We ran LAK on r2SCAN geometries on Si (Fd-3m) doped with 0.463 at.% substitutional Ge (2.3×10²⁰ cm⁻³) (periodic dopants in charge state q = 0, undoped lattice parameters from r2SCAN, w/o SOC) (remark: not checked against measurements; the relaxation didn't fully converge) and found that its number of free charge carriers in the host bands per impurity atom is 0.00.
When SnO2 (P42/mnm) with Zr on 6.25% of the Sn sites (1.7×10²¹ cm⁻³) (periodic array of neutral dopants, at the undoped r2SCAN lattice, no spin-orbit coupling) is calculated with TASK on r2SCAN geometries (remark: not checked against measurements), the number of free charge carriers in the host bands per impurity atom is 0.00.
When Sn-doped SiGe (F-43m, 7.3×10²⁰ cm⁻³, 3.12% of Si sites substituted) (ordered alloy phase, periodic dopants in the neutral charge state, undoped r2SCAN lattice vectors, spin-orbit effects omitted) is calculated with TASK on r2SCAN geometries (remark: not checked against measurements), the number of free charge carriers in the host bands per impurity atom is 0.00.